When Nb2VRh9 [P4/mmm, #123] is calculated with r2SCAN, the interband ε_2 at 0.5 eV is 22, the interband ε_2 at 0.75 eV is 46, the interband ε_2 at 1 eV is 58, the interband ε_2 at 1.25 eV is 52, the interband ε_2 at 1.5 eV is 61 and the interband ε_2 at 2 eV is 48.
When Y2Sn3 [P4/m, #83] is calculated with r2SCAN, the interband ε_2 at 0.5 eV is 75, the interband ε_2 at 0.75 eV is 43, the interband ε_2 at 1 eV is 40, the interband ε_2 at 1.25 eV is 39, the interband ε_2 at 1.5 eV is 34 and the interband ε_2 at 2 eV is 24.
We ran r2SCAN on Ni8GeAs2 [C2/m, #12] and found that its interband ε_2 at 3 eV is 10 and its interband ε_2 at 5 eV is 7.4.
We ran r2SCAN on ErAgSi [P-62m, #189] and found that its interband ε_2 at 3 eV is 20 and its interband ε_2 at 5 eV is 8.0.
When ScVRu2 [P4/mmm, #123] is calculated with r2SCAN, the interband ε_2 at 0.5 eV is 16, the interband ε_2 at 0.75 eV is 19, the interband ε_2 at 1 eV is 27, the interband ε_2 at 1.25 eV is 34, the interband ε_2 at 1.5 eV is 42 and the interband ε_2 at 2 eV is 50.
We ran r2SCAN on Sc2MgGa2 [P4/mbm, #127] and found that its interband ε_2 at 3 eV is 9.7 and its interband ε_2 at 5 eV is 11.
When BaAgAu2Zn [I-4m2, #119] is calculated with r2SCAN, the interband ε_2 at 0.5 eV is 29, the interband ε_2 at 0.75 eV is 28, the interband ε_2 at 1 eV is 35, the interband ε_2 at 1.25 eV is 33, the interband ε_2 at 1.5 eV is 20 and the interband ε_2 at 2 eV is 12.
We ran r2SCAN on V2Ir9Pt [P4/mmm, #123] and found that its interband ε_2 at 3 eV is 24 and its interband ε_2 at 5 eV is 8.3.
When ScZrAl2 [Pmma, #51] is calculated with r2SCAN, the interband ε_2 at 0.5 eV is 54, the interband ε_2 at 0.75 eV is 36, the interband ε_2 at 1 eV is 27, the interband ε_2 at 1.25 eV is 25, the interband ε_2 at 1.5 eV is 26 and the interband ε_2 at 2 eV is 21.
When Ag5AuTe6 [C2/m, #12] is calculated with r²SCAN+rVV10, the interband ε_2 at 0.5 eV is 105, the interband ε_2 at 0.75 eV is 48, the interband ε_2 at 1 eV is 22, the interband ε_2 at 1.25 eV is 11, the interband ε_2 at 1.5 eV is 6.2 and the interband ε_2 at 2 eV is 2.8.
We ran r2SCAN on W2NiIr [Pmm2, #25] and found that its interband ε_2 at 0.5 eV is 63, its interband ε_2 at 0.75 eV is 59, its interband ε_2 at 1 eV is 44, its interband ε_2 at 1.25 eV is 36, its interband ε_2 at 1.5 eV is 25 and its interband ε_2 at 2 eV is 22.
When Mg2RhAu [Fm-3m, #225] is calculated with r2SCAN, the interband ε_2 at 3 eV is 12 and the interband ε_2 at 5 eV is 3.3.
We ran r2SCAN on CaLa2Pt [R3m, #160] and found that its interband ε_2 at 0.5 eV is 93, its interband ε_2 at 0.75 eV is 41, its interband ε_2 at 1 eV is 35, its interband ε_2 at 1.25 eV is 26, its interband ε_2 at 1.5 eV is 18 and its interband ε_2 at 2 eV is 11.
When YMgGa4 [Immm, #71] is calculated with r2SCAN, the interband ε_2 at 3 eV is 23 and the interband ε_2 at 5 eV is 5.9.
We ran r²SCAN+rVV10 on La5As4Se [C2/m, #12] and found that its interband ε_2 at 3 eV is 7.3 and its interband ε_2 at 5 eV is 7.9.
We ran r2SCAN on Nb5V2Mo4 [C2/m, #12] and found that its interband ε_2 at 0.5 eV is 105, its interband ε_2 at 0.75 eV is 53, its interband ε_2 at 1 eV is 36, its interband ε_2 at 1.25 eV is 28, its interband ε_2 at 1.5 eV is 28 and its interband ε_2 at 2 eV is 27.
When Rh2ZrGa [I4/mmm] is calculated with r2SCAN, the interband ε_2 at 3 eV is 19 and the interband ε_2 at 5 eV is 14.
When Sc4Rh3Pd [P4/mmm, #123] is calculated with r2SCAN, the interband ε_2 at 3 eV is 6.1 and the interband ε_2 at 5 eV is 13.
When Mg5PdAu2Sn2 [P4/mbm, #127] is calculated with r2SCAN, the interband ε_2 at 3 eV is 7.0 and the interband ε_2 at 5 eV is 3.1.
We ran r2SCAN on Pd4CuAg4 [I4/mmm] and found that its interband ε_2 at 3 eV is 9.8 and its interband ε_2 at 5 eV is 4.6.
When BaP5 [P21/m] is calculated with r²SCAN+rVV10, the interband ε_2 at 0.5 eV is 6.0, the interband ε_2 at 0.75 eV is 5.1, the interband ε_2 at 1 eV is 1.6, the interband ε_2 at 1.25 eV is 1.1, the interband ε_2 at 1.5 eV is 2.9 and the interband ε_2 at 2 eV is 3.6.
We ran r2SCAN on Mg2Cu5Zn5 [Pmmm, #47] and found that its interband ε_2 at 0.5 eV is 39, its interband ε_2 at 0.75 eV is 47, its interband ε_2 at 1 eV is 37, its interband ε_2 at 1.25 eV is 26, its interband ε_2 at 1.5 eV is 23 and its interband ε_2 at 2 eV is 15.
When SrRh3 [R-3m] is calculated with r2SCAN, the interband ε_2 at 0.5 eV is 145, the interband ε_2 at 0.75 eV is 67, the interband ε_2 at 1 eV is 53, the interband ε_2 at 1.25 eV is 42, the interband ε_2 at 1.5 eV is 36 and the interband ε_2 at 2 eV is 25.
When CaMgAuZn [F-43m] is calculated with r2SCAN, the interband ε_2 at 0.5 eV is 106, the interband ε_2 at 0.75 eV is 63, the interband ε_2 at 1 eV is 25, the interband ε_2 at 1.25 eV is 12, the interband ε_2 at 1.5 eV is 7.8 and the interband ε_2 at 2 eV is 4.2.